DFT results

Within HSE06+SOC, holes in Zn$_{4}$BeS$_{5}$ (space group I$\bar{4}$m2) is found to have an absolute Seebeck coefficient S(T = 600 K) at doping level N = 1e+18 cm⁻³ of 637 μV K⁻¹, an absolute Seebeck coefficient S(T = 600 K) at doping level N = 1e+19 cm⁻³ of 440 μV K⁻¹, an absolute Seebeck coefficient S(T = 600 K) at doping level N = 1e+20 cm⁻³ of 249 μV K⁻¹ and an absolute Seebeck coefficient S(T = 600 K) at doping level N = 1e+21 cm⁻³ of 98 μV K⁻¹.

MgCd4Se5 (space group R3m) was studied in r²SCAN+SOC, where its Seebeck coefficient at zero doping and T = 900 K equals -561 μV K⁻¹.

Holes in tetragonal ZrOS was studied in r²SCAN+SOC, where its maximum PF/τ at 300 K with a Seebeck coefficient of at least 100 μV/K in magnitude equals 6.9 ×10¹⁰ W/(m K² s).

Electrons in CsMgH$_{3}$ (space group R$\bar{3}$m) was studied in HSE06+SOC, where its absolute Seebeck coefficient S(T = 900 K) at doping level N = 1e+18 cm⁻³ equals -512 μV K⁻¹, its absolute Seebeck coefficient S(T = 900 K) at doping level N = 1e+19 cm⁻³ equals -316 μV K⁻¹ and its absolute Seebeck coefficient S(T = 900 K) at doping level N = 1e+20 cm⁻³ equals -138 μV K⁻¹.

Within HSE06+SOC, holes in BaAg$_{2}$TiSe$_{3}$S (space group P1) is found to have an absolute Seebeck coefficient S(T = 600 K) at doping level N = 1e+18 cm⁻³ of 479 μV K⁻¹, an absolute Seebeck coefficient S(T = 600 K) at doping level N = 1e+19 cm⁻³ of 284 μV K⁻¹ and an absolute Seebeck coefficient S(T = 600 K) at doping level N = 1e+20 cm⁻³ of 116 μV K⁻¹.

Holes in Rb2O2 (space group Immm) was studied in HSE06+SOC, where its absolute Seebeck coefficient S(T = 900 K) at doping level N = 1e+18 cm⁻³ equals 786 μV K⁻¹, its absolute Seebeck coefficient S(T = 900 K) at doping level N = 1e+19 cm⁻³ equals 587 μV K⁻¹, its absolute Seebeck coefficient S(T = 900 K) at doping level N = 1e+20 cm⁻³ equals 390 μV K⁻¹ and its absolute Seebeck coefficient S(T = 900 K) at doping level N = 1e+21 cm⁻³ equals 203 μV K⁻¹.

Within r²SCAN+rVV10, In3TeSe3 (space group R-3) (remark: may be too low, without LO-TO splitting) is found to have a max. phonon frequency of 206 cm⁻¹.

CsNdHgSe$_{3}$ (space group Cmcm) was studied in r²SCAN+rVV10 and r²SCAN, where its frequency ω of the strongest infrared-active mode equals 114 cm⁻¹, its intensity of the strongest infrared line equals 427 km/mol, its infrared intensity sum equals 1061 km/mol and its maximum polar LO phonon wavenumber equals 196 cm⁻¹.

WMo$_{3}$Se$_{4}$S$_{4}$ (space group P3m1) was studied in r²SCAN+rVV10 and r²SCAN, where its longitudinal piezoelectric e constant maximised over direction equals 0.04 C m⁻², its maximum longitudinal piezoelectric strain constant equals 0.3 pC/N, its maximum shear piezoelectric response d$_{shear}$ equals 0.5 pC/N, its hydrostatic piezoelectric strain coefficient (magnitude) equals 0.1 pC/N, its longitudinal piezoelectric g constant maximised over direction equals 1.9 mV m/N and its highest thickness coupling coefficient k_t² equals 0.0 %.

Ca$_{3}$Al$_{2}$(SeO$_{3}$)$_{6}$ (space group R$\bar{3}$c) (at 600 kelvin) was studied in r2SCAN, where its κ$_{ph}$ equals 1.8 W m⁻¹ K⁻¹, its κ$_{lat}$ without phonon-isotope scattering equals 1.8 W m⁻¹ K⁻¹, its phonon thermal conductivity κ$_{ph}$ in grains of size 100 nm equals 1.5 W m⁻¹ K⁻¹, its phonon thermal diffusivity D$_{ph}$ equals 0.64 mm²/s, its constant-volume heat capacity equals 2.79 MJ/(m³ K) and its anharmonic phonon line width in % of frequency (heat-capacity-weighted average) equals 4.0.

Electrons in Al$_{2}$TiO$_{5}$ (space group Cmc2$_{1}$) was studied in HSE06+SOC, where its max. power factor/τ (T = 300 K) equals 18 ×10¹⁰ W/(m K² s), its max. power factor/τ (T = 600 K) equals 30 ×10¹⁰ W/(m K² s) and its max. power factor/τ (T = 900 K) equals 34 ×10¹⁰ W/(m K² s).

Within HSE06+SOC, LuAl3C3 (space group P63/mmc) is found to have an intrinsic a-axis conductivity per unit relaxation time (σ$_{a}$/τ) at T = 600 K of 0.0063 ×10¹⁸ per Ω m s, an intrinsic a-axis conductivity per unit relaxation time (σ$_{a}$/τ) at T = 900 K of 0.11 ×10¹⁸ per Ω m s, a ratio of c-axis electrical conductivity to relaxation time at 600 K without doping of 0.0099 ×10¹⁸ per Ω m s and a ratio of c-axis electrical conductivity to relaxation time at 900 K without doping of 0.16 ×10¹⁸ per Ω m s.

BaRh(BO3)2 (space group R-3) was studied in r2SCAN, where its u$_{rms}$,∥c(O, 298 K) equals 0.117 Å and its square root of the mean-square displacement (MSD) of O along an axis normal to c at 298 K equals 0.089 Å.

Within r2SCAN, SrRu$_{3}$O$_{9}$ (space group P2$_{1}$/m) (at 300 kelvin) is found to have a 100 × F$_{cubic}$/F$_{harmonic}$ at classical thermal displacements of 17, a four-phonon percentage of the total scattering rate of heat-carrying phonons of 5 and a wave-like tunneling share of κ$_{L}$ in percent of 9.

Zr$_{5}$Al$_{3}$C (space group P6$_{3}$/mcm) was studied in r2SCAN, where its superconducting gap Δ equals 1.1 meV, its relative variation of the superconducting energy gap Δ equals 110 %, its London length λ$_{L}$ equals 84 nm, its coherence length equals 30 nm, its γ (with electron-phonon mass enhancement) equals 32 mJ/(K² mol of formula units) and its N(E$_{F}$) for both spins equals 0.69 per eV per atom.

Within r2SCAN, SrLa2S2F4 (space group I4/mmm) is found to have an average on-site IFC (Sr) of 138 N/m, an average on-site IFC (La) of 142 N/m, an average on-site IFC (S) of 101 N/m and an average on-site IFC (F) of 74 N/m.